Simulation summary

[LDA] S4 Sn1 Ti1 (space group P2/m, #10), freestanding sheet, 4 layers thick (remark: doubtful): D(E) averaged from about 0.2 eV below to about 0.2 eV above EF = 0.198 states/eV per atom
[PBE] Si1 Ti1 (space group Cmmm, #65): D(E) averaged from about 0.2 eV below to about 0.2 eV above EF = 0.568 states/eV per atom
[PBEsol] Fe3 Sn1 (space group P63/mmc, #194), (0001) surface, 6.4 Å thin film (remark: doubtful): D(E) averaged from about 0.2 eV below to about 0.2 eV above EF = 0.624 states/eV per atom, electron spin polarization in an energy window around EF = -17.10 %
[PBE] Cd1 Pb1 Pt1, (110)-oriented slab, roughly 9 Å in thickness, outermost Cd sites occupied by Li (remark: doubtful): D(E) averaged from about 0.2 eV below to about 0.2 eV above EF = 0.502 states/eV per atom
[PBE] Nb3 Te4 (space group P63/m, #176), (0001) surface, 5.5 Å thin film: D(E) averaged from about 0.2 eV below to about 0.2 eV above EF = 0.630 states/eV per atom
[PBE] PdNiSi2 (space group P21), (100) surface, 9.0 Å film: D(E) averaged from about 0.2 eV below to about 0.2 eV above EF = 0.341 states/eV per atom
[r2SCAN] Re1 W3 (space group Immm, #71), (010) surface, 6.6 Å thin film: D(E) averaged from about 0.2 eV below to about 0.2 eV above EF = 0.734 states/eV per atom
[PBE+D3(BJ)] Nb1 Se2 Te6 W3 (space group Pm, #6), freestanding sheet, 2 layers thick: D(E) averaged from about 0.2 eV below to about 0.2 eV above EF = 0.269 states/eV per atom
[PBEsol] Li1 Mg1 Sn1 (space group F-43m, #216), (110) surface, 9.0 Å thin film: D(E) averaged from about 0.2 eV below to about 0.2 eV above EF = 0.580 states/eV per atom
[r2SCAN] Mo1 W1 (space group Cmmm, #65): D(E) averaged from about 0.2 eV below to about 0.2 eV above EF = 0.483 states/eV per atom, mean magnitude of the group velocity on the Fermi surface = 7.994 10⁵ m/s
[WC] Ag1 Cs1 F3 (space group I4/mcm, #140): D(E) averaged from about 0.2 eV below to about 0.2 eV above EF = 0.225 states/eV per atom
[RPBE] Au2 K1 Na1 (space group P4/mmm, #123), (110) surface, 8.0 Å thin film: D(E) averaged from about 0.2 eV below to about 0.2 eV above EF = 0.135 states/eV per atom
[PBEsol] rhombohedral NiS, (11-20) surface, 14.1 Å thin film: D(E) averaged from about 0.2 eV below to about 0.2 eV above EF = 0.421 states/eV per atom
[LDA] fluorite-type NiSi2, (111) surface, 9.4 Å thin film: D(E) averaged from about 0.2 eV below to about 0.2 eV above EF = 0.328 states/eV per atom
[LDA] Ni2AuInBi (space group P3m1), (11-20) surface, 6.5 Å film: D(E) averaged from about 0.2 eV below to about 0.2 eV above EF = 0.593 states/eV per atom
[PBE] NiAsSe (space group P213), (001) surface, 5.9 Å film: D(E) averaged from about 0.2 eV below to about 0.2 eV above EF = 0.801 states/eV per atom
[PBE] ZrSi2-type HfSi2: D(E) averaged from about 0.2 eV below to about 0.2 eV above EF = 0.249 states/eV per atom
[PBEsol] Hf1 N1 Ti1 (space group Cmmm, #65), (010) surface, 15.0 Å thin film: D(E) averaged from about 0.2 eV below to about 0.2 eV above EF = 0.752 states/eV per atom
[r2SCAN] NaTl-type LiZn (space group Fd-3m, #227), (111) surface, 10.7 Å thin film: D(E) averaged from about 0.2 eV below to about 0.2 eV above EF = 0.353 states/eV per atom
[WC] L12 PtCu3, (111) surface, 6.5 Å thin film (remark: doubtful): D(E) averaged from about 0.2 eV below to about 0.2 eV above EF = 0.415 states/eV per atom
[PBE] Au1 Fe1 Se2 (space group R3m, #160), (11-20) surface, 6.2 Å thin film (remark: doubtful: the cells may differ in a second way, such as a distortion that only some of them made, so their differences needn't come from the stated change): D(E) averaged from about 0.2 eV below to about 0.2 eV above EF = 0.664 states/eV per atom, electron spin polarization in an energy window around EF = 61.71 %, maximum atom-resolved spin moment = 2.786 μ_B
[LDA] Se4 Sn1 Zr1 (space group P2/m, #10): D(E) averaged from about 0.2 eV below to about 0.2 eV above EF = 0.251 states/eV per atom
[revPBE] Zr2PdZn (space group P4/mmm): D(E) averaged from about 0.2 eV below to about 0.2 eV above EF = 0.817 states/eV per atom, mean magnitude of the group velocity on the Fermi surface = 3.521 10⁵ m/s
[PBE] Co1 P2 Zr1 (space group P4/nmm, #129), (100) surface, 3.6 Å thin film: D(E) averaged from about 0.2 eV below to about 0.2 eV above EF = 0.475 states/eV per atom
[PBE] Nb4CNS2 (space group P-3m1), (11-20) surface, 5.0 Å film: D(E) averaged from about 0.2 eV below to about 0.2 eV above EF = 0.543 states/eV per atom
[PBEsol] Zr2Ni (space group I4/mcm), (101) surface, 8.0 Å film: D(E) averaged from about 0.2 eV below to about 0.2 eV above EF = 1.214 states/eV per atom
[rSCAN] Au1 Pd1 (space group R-3m, #166), (11-20) surface, 7.0 Å thin film: D(E) averaged from about 0.2 eV below to about 0.2 eV above EF = 0.615 states/eV per atom
[PBE] Hf1 Nb2 (space group P-3m1, #164), (11-20) surface, 9.4 Å thin film: D(E) averaged from about 0.2 eV below to about 0.2 eV above EF = 1.396 states/eV per atom
[SCAN] Ir1 Pt1 Si2 (space group P21/m, #11): D(E) averaged from about 0.2 eV below to about 0.2 eV above EF = 0.120 states/eV per atom
[r2SCAN] B2 Mo2 Ni1 (space group Immm, #71), (010) surface, 6.7 Å thin film: D(E) averaged from about 0.2 eV below to about 0.2 eV above EF = 0.410 states/eV per atom
[PBE] CrB-type TaB, (001) surface, 7.9 Å thin film: D(E) averaged from about 0.2 eV below to about 0.2 eV above EF = 0.246 states/eV per atom
[LDA] Ni3 Sn4 (space group C2/m, #12): D(E) averaged from about 0.2 eV below to about 0.2 eV above EF = 0.449 states/eV per atom